Simulation summary

Within r²SCAN, a N-for-O substitution (3-fold site) in strontium stannate (SrSnO$_{3}$) (No. 74) (1 in 24) is found to have a lattice parameter a of 5.739 angstrom, a cell parameter along the b axis of 8.076 angstrom, a c lattice constant of 5.766 angstrom, an average distance from the dopant site to its 2 nearest neighbors of 2.094 angstrom and a relative change in volume per atom of 0.751 %.
Within GGA-PBEsol, ZnCd$_{4}$S$_{3}$Se$_{2}$ (No. 44) is found to have a lattice parameter a of 4.105 angstrom, a cell parameter along the b axis of 20.78 angstrom, a c lattice constant of 5.815 angstrom, a mass density of 5.151 g/cm^3, a mean nearest-neighbour distance of 2.471 angstrom and a shortest interatomic distance d$_{min}$ of 2.334 angstrom.
NbTaTiC$_{3}$ (No. 107) was studied in GGA-PBEsol, where its lattice parameter a equals 3.115 angstrom and its c lattice constant equals 13.19 angstrom.
An Al-for-In substitution (site 2 of 2) in Ga$_{2}$InN$_{3}$ (No. 156) (1 in 6) was studied in GGA-PBE, where its lattice parameter a equals 3.311 angstrom, its c lattice constant equals 16.22 angstrom, its average distance from the dopant site to its 4 nearest neighbors equals 1.898 angstrom and its relative change in volume per atom equals -2.487 %.
Sn$_{2}$GeSi$_{3}$N$_{8}$ (No. 6) was studied in r²SCAN, where its lattice parameter a equals 7.885 angstrom, its cell parameter along the b axis equals 3.097 angstrom and its c lattice constant equals 7.951 angstrom.
A Pd-for-Ni substitution (next to 4 Co, 4 Fe and 4 Ni) in Ni$_{3}$Co$_{3}$Fe$_{2}$ (No. 115) (8.33% Pd) was studied in GGA-PBE, where its lattice parameter a equals 3.579 angstrom, its c lattice constant equals 7.012 angstrom, its average distance from the dopant site to its 12 nearest neighbors equals 2.562 angstrom and its relative change in volume per atom equals 1.430 %.
A Si-for-As substitution (next to 4 Ga) in GaInPAs (No. 160) (1 in 8) was studied in r²SCAN, where its lattice parameter a equals 4.070 angstrom, its c lattice constant equals 40.42 angstrom, its average distance from the dopant site to its 4 nearest neighbors equals 2.403 angstrom and its relative change in volume per atom equals -0.413 %.
Within GGA-PBEsol, CuPt-ordered Ga$_{2}$PAs (No. 160) is found to have a lattice parameter a of 3.923 angstrom and a c lattice constant of 19.23 angstrom.
cadmium oxide (CdO) (No. 225) was studied in GGA-PBE, where its lattice parameter a equals 4.783 angstrom, its mass density equals 7.795 g/cm^3, its mean nearest-neighbour distance equals 2.392 angstrom and its average distance from Cd to its 6 nearest neighbors equals 2.392 angstrom. Experiment gives it a = 4.7 Å and a density of 8.15 g/cm³ (rock-salt).
GeSc$_{2}$Se$_{4}$ (No. 119) was studied in GGA-PBE, where its lattice parameter a equals 5.519 angstrom, its c lattice constant equals 10.96 angstrom, its mass density equals 4.759 g/cm^3, its mean nearest-neighbour distance equals 2.692 angstrom and its average distance from Se to its 4 nearest neighbors equals 2.747 angstrom.
Within GGA-PBE, RuMgN$_{2}$ (No. 160) is found to have a lattice parameter a of 3.270 angstrom, a c lattice constant of 16.15 angstrom, a mass density of 5.107 g/cm^3, a mean nearest-neighbour distance of 1.938 angstrom and a shortest interatomic distance d$_{min}$ of 1.870 angstrom.
SnGe$_{4}$STe$_{4}$ (No. 160) was studied in r²SCAN+rVV10, where its lattice parameter a equals 4.154 angstrom and its c lattice constant equals 53.76 angstrom.
Within GGA-PBE, As substituting for N (site 2 of 7) in In5GaAlN7 (Cm) (1 in 21) is found to have a lattice parameter a of 6.037 angstrom, a cell parameter along the b axis of 3.485 angstrom, a c lattice constant of 20.23 angstrom, an average distance from the dopant site to its 4 nearest neighbors of 2.502 angstrom and a relative change in volume per atom of 3.179 %.
V$_{2}$TiHfO$_{8}$ (No. 3) was studied in GGA-PBE, where its lattice parameter a equals 5.430 angstrom, its cell parameter along the b axis equals 5.442 angstrom, its c lattice constant equals 5.566 angstrom, its mass density equals 5.273 g/cm^3, its mean nearest-neighbour distance equals 1.933 angstrom and its cell angle beta (conventional cell) equals 119.1 degrees.
Ni substituting for Co (site 3 of 3) in FeCo5 (P-6m2) (20% Ni) was studied in GGA-PBEsol, where its lattice parameter a equals 2.453 angstrom, its c lattice constant equals 12.08 angstrom, its average distance from the dopant site to its 12 nearest neighbors equals 2.454 angstrom and its relative change in volume per atom equals 0.139 %.
fluorite zirconia was studied in GGA-PBEsol, where its lattice parameter a equals 5.064 angstrom, its mass density equals 6.302 g/cm^3, its mean nearest-neighbour distance equals 2.193 angstrom and its average distance from Zr to its 8 nearest neighbors equals 2.193 angstrom. As measured, it has a = 5.07 Å (fluorite) and a density of 5.89 g/cm³ (cubic, single crystal).